DFT results

compound; case; functional; remark; result
amorphous HfO2 with 6.7 OH per nm²; "reaction OctPO3H2* → OctPO3H2 at a full inhibitor layer of octylphosphonic acid (bound by OctPO3H2 + OH* → PC8H17O3* + H* + H2O; 5.0 per nm²), 1.19 nm² cell"; HSE06-D3(BJ)//r²SCAN+rVV10; "r2SCAN+rVV10 missed its lab check on layers' densities and losses; from a constrained structure, not a true saddle; one patch of a glass that a learned potential made"; ΔE‡ 0.49 eV
bare TiN(100); "reaction [C6H6N]* + WOCl4 → Cl* + [C6H6N]WOCl3 at a full inhibitor layer of aniline (bound by aniline → C6H6N* + ½ H2; 4.5 per nm²), 1.78 nm² cell"; r²SCAN+rVV10; "not checked against measurements; other bonds change too"; overall energy change of reaction from isolated reactants to isolated products 0.40 eV
amorphous SiO2 with 4.1×10¹⁴ OH/cm²; "reaction [C8H18O3P]* + Mo(CO)6 → [C8H18O3P]Mo(CO)5* + CO at a full inhibitor layer of octylphosphonic acid (bound by OctPO3H2 + OH* → PC8H18O3* + H2O; 4.1 per nm²), 1.45 nm² surface unit cell, gas-phase pressure of 10 Pa"; transition-state theory on optB88-vdW//r²SCAN+rVV10; "not checked against measurements; a higher saddle may lie on the way; one patch of a glass that a learned potential made; the slab has a lower form; with estimated vibrations"; "log10 of the site-normalized net reaction rate in s⁻¹ at 150 °C, with competing channels neglected -31.7; log10 of the site-normalized net reaction rate in s⁻¹ at 250 °C, with competing channels neglected -25.7; log10 of the site-normalized net reaction rate in s⁻¹ at 350 °C, with competing channels neglected -21.6"
clean (110) surface of tungsten; "H2O adsorbed on a full inhibitor layer of butanoic acid (bound by nPrCOOH → C4H7O* + O* + ½ H2; 4.0 per nm²), surface cell area 1.48 nm²"; RPBE//r²SCAN+rVV10; r2SCAN+rVV10 missed its lab check on layers' densities and losses; energy change on adsorption of the intact molecule (negative if bound) 0.29 eV